Calculated properties

crystal; symmetry; system; method; result
2H-WSe2; P63/mmc; -0.5% uniaxial strain along [11-20]; rev-vdW-DF2; "E_strain 0.399 meV per atom; σ_uniaxial (tensile > 0) -0.935 GPa"
Zn₂CdS₂Se; C222; ε_biax = +1% in the (001) plane; r²SCAN; "E_strain 1.425 meV per atom; mean in-plane stress (negative in compression) 1.117 GPa"
GeSi₅N₈; F4̄3m; uniaxial [111] strain of +1.6%, laterally clamped; GFN1-xTB (tight binding); "E_strain 3.477 meV per atom; σ_uniaxial (tensile > 0) 7.446 GPa"
Al₂GaPAs₂; P3m1; ε_biax = +1.2% in the (0001) plane; PBEsol+D3; "E_strain 3.294 meV per atom; mean in-plane stress (negative in compression) 2.001 GPa"
scandium gallium aluminum nitride (ScGaAlN₃); Imm2; uniaxial strain ∥ [010]: +1.5%; r²SCAN; "E_strain 1.666 meV per atom; σ_uniaxial (tensile > 0) 3.725 GPa"
A15 V3Ir; Pm-3n; -3% uniaxial strain along [001]; SevenNet-0 (machine-learned potential); "E_strain 1.916 meV per atom; σ_uniaxial (tensile > 0) -1.790 GPa"
beryllium zinc telluride (BeZn₃Te₄); P4̄3m; ε_biax = +3% in the (001) plane; PBEsol; "E_strain 10.20 meV per atom; mean in-plane stress (negative in compression) 2.020 GPa"
Ba₄Se₃Te; I4/mmm; uniaxial [110] strain of +1%, laterally clamped; PBEsol; "E_strain 0.721 meV per atom; σ_uniaxial (tensile > 0) 0.622 GPa"
half-Heusler CoZrAs; -; ε_biax = +1.2% in the (001) plane; PET-OMat-S (machine-learned potential); "E_strain 4.052 meV per atom; mean in-plane stress (negative in compression) 3.254 GPa"
trirutile Bi₂MgO₆; -; uniaxial strain ∥ [001]: +1%; r²SCAN; "E_strain 0.878 meV per atom; σ_uniaxial (tensile > 0) 2.179 GPa"
magnesium mercury selenide (MgHgSe₂); P4̄m2; ε_biax = +3.6% in the (001) plane; PBEsol; "E_strain 8.355 meV per atom; mean in-plane stress (negative in compression) 1.334 GPa"
indium gallium phosphide (In₄GaP₅); I4̄; uniaxial strain ∥ [100]: -1.5%; PBEsol; "E_strain 1.212 meV per atom; σ_uniaxial (tensile > 0) -1.054 GPa"
In₃Zn₃Co₃Zr₂Hf; Imm2; ε_biax = +0.5% in the (001) plane; HSEsol; "E_strain 0.284 meV per atom; mean in-plane stress (negative in compression) 0.575 GPa"
HgCd₂SeTe₂; Cm; [001]–[010] shear strain: +3.38%; PBEsol; "E_strain 2.243 meV per atom; τ_shear 0.680 GPa"
alpha′-FeCo; -; ε_biax = +1.2% in the (110) plane; MACE-MPA-0 (machine-learned potential); "E_strain 4.319 meV per atom; mean in-plane stress (negative in compression) 4.836 GPa"
3R-MoS₂; -; ε_biax = -1.6% in the (0001) plane; r2SCAN+D3(BJ); "E_strain 8.872 meV per atom; mean in-plane stress (negative in compression) -4.920 GPa"